DFT results

Task: estimate the PBEsol result for neutral V_N in Ba2La4As3N2 (I4/mmm) (33-site supercell, all Δμ = 0 relative to the elemental phases).
Answer: E_f 2.75 eV

Q: What does PET-OMat-S (machine-learned potential) give for neutral Sb_Ca (3-fold site) in Ca5SbP2 (I4/mcm) (32-site supercell, all Δμ = 0 relative to the elemental phases)?
A: The E_f is 1.78 eV.

Task: estimate the r2SCAN+D3(BJ)-ATM result for neutral In_i in ordered CuIn0.5Al0.5O2 (Pmma) (32-site supercell, all Δμ = 0 relative to the elemental phases) (remark: doubtful: it includes the strain energy of another functional's geometry).
Answer: E_f 3.39 eV

Q: What does MACE-MPA-0 (machine-learned potential) give for neutral Li_i in PbCdZn6Se8 (P-42m) (32-site supercell, all Δμ = 0 relative to the elemental phases)?
A: The E_f is -0.64 eV.

Task: estimate the PBEsol result for neutral V_Zr (next to 12 Zr) in MgZr3 (P4/mmm) (supercell of 36 atoms, under magnesium-rich conditions).
Answer: E_f 2.54 eV

Task: estimate the r2SCAN result for neutral Sc_Sb in Sc4SbS3 (P63/mmc) (48-site supercell, all Δμ = 0 relative to the elemental phases) (remark: doubtful).
Answer: E_f 3.24 eV

Task: estimate the optB86b-vdW result for neutral Na_Li in NaLi2Sb (Fm-3m) (32-site supercell, all Δμ = 0 relative to the elemental phases) (remark: doubtful: it includes the strain energy of another functional's geometry).
Answer: E_f 0.57 eV

Task: estimate the HSE06 result for a neutral Li interstitial in Cd2P2O7 (P-1) (44-atom cell, from the pure elements) (remark: doubtful: it includes the strain energy of another functional's geometry).
Answer: E_f 0.09 eV

Q: What does SevenNet-l3i5 (machine-learned potential) give for neutral Co_Ti (12-fold site) in Ti2NbCo3 (Imma) (24-site supercell, all Δμ = 0 relative to the elemental phases)?
A: The E_f is 0.26 eV.

Q: What does r2SCAN give for neutral Ca_Al (5-fold site) in Ca2MgZn4Al3 (P-4m2) (30-site supercell, all Δμ = 0 relative to the elemental phases)?
A: The E_f is 1.23 eV.

Q: What does r2SCAN give for a neutral Hf vacancy (site 3 of 3) in Hf6C5 (R-3m) (33-atom cell, C-rich)?
A: The E_f is 3.16 eV.

Q: What does r2SCAN+SOC give for neutral Mg_i in BaMg11Zn (C2/m) (52-site supercell, all Δμ = 0 relative to the elemental phases) (remark: doubtful: it includes the strain energy of another functional's geometry)?
A: The E_f is 1.15 eV.

Q: What does r2SCAN give for neutral Mn_Al (next to 9 Al and 2 Co) in MnCoAl12 (Amm2) (42-site supercell, all Δμ = 0 relative to the elemental phases) (remark: doubtful)?
A: The E_f is -0.46 eV.

Task: estimate the LDA result for neutral V_P in a sheet of ZnPS3 (30-site supercell, all Δμ = 0 relative to the elemental phases) (remark: doubtful: it includes the strain energy of another functional's geometry).
Answer: E_f 2.33 eV

Task: estimate the PBEsol result for neutral V_Al in CrIrAl2 (Fm-3m) (32-site supercell, all Δμ = 0 relative to the elemental phases).
Answer: E_f 2.02 eV

Task: estimate the r2SCAN result for neutral Cu_i in ordered PbS0.2Te0.8 (C2/m) (30-site supercell, all Δμ = 0 relative to the elemental phases).
Answer: E_f 1.26 eV

Task: estimate the GAM result for neutral P_i in ordered GaP0.375As0.25Sb0.375 (P3m1) (48-site supercell, all Δμ = 0 relative to the elemental phases) (remark: doubtful: it includes the strain energy of another functional's geometry).
Answer: E_f 2.41 eV

Task: estimate the PBEsol result for neutral N_Li (next to 4 Li, 4 N and 2 V) in alpha-Li7VN4 (48-site supercell, all Δμ = 0 relative to the elemental phases).
Answer: E_f 3.24 eV

Q: What does MACE-MPA-0+D3(BJ) (machine-learned potential) give for neutral Au_K (site 3 of 3) in ordered Cs0.5K1.5AuSb (Pm) (32-site supercell, all Δμ = 0 relative to the elemental phases)?
A: The E_f is 1.20 eV.

Q: What does PET-MAD-S 1.6 (machine-learned potential) give for neutral Sn_Ge (site 5 of 6) in ordered Sn0.3125Ge0.375Si0.3125 (P1) (32-site supercell, all Δμ = 0 relative to the elemental phases)?
A: The E_f is 0.05 eV.

Task: estimate the r2SCAN result for a neutral Ag vacancy (site 2 of 2) in CsRbAg2ZrTe4 (P2) (36-atom cell, from the pure elements).
Answer: E_f 1.29 eV

Q: What does PBEsol give for a neutral Ga vacancy (site 3 of 3) in Y2AuZn3Ga4 (P-4m2) (30-atom cell, from the pure elements)?
A: The E_f is 1.07 eV.

Task: estimate the rVV10 result for neutral V_S (site 1 of 4) in TaSn3S8 (P-3m1) (36-site supercell, all Δμ = 0 relative to the elemental phases).
Answer: E_f 2.63 eV

Task: estimate the HSE06 result for a neutral Al vacancy (site 4 of 7) in Al7P4As3 (Cm) (42-atom cell, from the pure elements).
Answer: E_f 5.70 eV

Task: estimate the optB88-vdW result for a neutral Ta vacancy in ScTaO4 (P2/m) (24-atom cell, from the pure elements) (remark: doubtful: it includes the strain energy of another functional's geometry).
Answer: E_f 13.84 eV

Q: What does r2SCAN+D3(BJ) give for a neutral O vacancy (next to 2 Hf and 1 Nb) in TiHf2NbO8 (Cmmm) (24-atom cell, from the pure elements) (remark: doubtful: it includes the strain energy of another functional's geometry)?
A: The E_f is 7.21 eV.

Q: What does LDA give for a neutral In vacancy (site 1 of 2) in InGaAlSb3 (Pm) (48-atom cell, from the pure elements) (remark: doubtful: it includes the strain energy of another functional's geometry)?
A: The E_f is 2.07 eV.

Task: estimate the LDA result for a neutral O vacancy (site 3 of 4) in MgZnO2 (Cmmm) (24-atom cell, from the pure elements) (remark: doubtful: it includes the strain energy of another functional's geometry).
Answer: E_f 5.39 eV

Q: What does r2SCAN give for neutral V_Ca in Ca3SbBr3 (Pm-3m) (28-site supercell, all Δμ = 0 relative to the elemental phases)?
A: The E_f is 4.91 eV.

Task: estimate the HSE06 result for neutral Sb_i in Al6As5Sb (Pmm2) (48-site supercell, all Δμ = 0 relative to the elemental phases) (remark: doubtful: it includes the strain energy of another functional's geometry).
Answer: E_f 4.26 eV

Q: What does HSE06 give for a neutral W vacancy (site 1 of 2) in Zr3W3N4 (C2) (30-atom cell, from the pure elements) (remark: doubtful: it includes the strain energy of another functional's geometry)?
A: The E_f is 0.72 eV.

Task: estimate the vdW-DF3-opt1 result for neutral V_P (site 7 of 7) in ordered Ga0.125Al0.875P0.875As0.125 (Cm) (32-site supercell, all Δμ = 0 relative to the elemental phases) (remark: doubtful: it includes the strain energy of another functional's geometry).
Answer: E_f 3.56 eV